Simulation summary

Task: estimate the PET-OMat-S (machine-learned potential) result for Ti2Ni2SiGe (space group P21/m) (at 8 GPa).
Answer: mean atomic volume 13.0 Å³ per atom